DFT results

compound	symmetry	case	functional	remark	surface energy [J/m2]
YTaN2	Pnma	(010) slab	r²SCAN	-	2.13
DyThNi4	F-43m	(100) slab, non-spin-polarized	r²SCAN	-	1.25
Cd4ZnTe5	R3m	(11-20) slab	r²SCAN+rVV10	-	0.36
α-manganese monotelluride	P6_3/mmc	(10-11) slab	r²SCAN	-	0.48
MnFeB2	Pmc2_1	(102) slab	r²SCAN	-	2.17
Fe3Pd4Cu	P4/mmm	(104) slab	r²SCAN	-	1.69
Lu3Os4Si13	Pm-3n	(210) surface	r²SCAN	perhaps lowered by a distortion	1.47
cubic perovskite lanthanum titanium trioxide	-	(110) slab	r²SCAN	-	1.18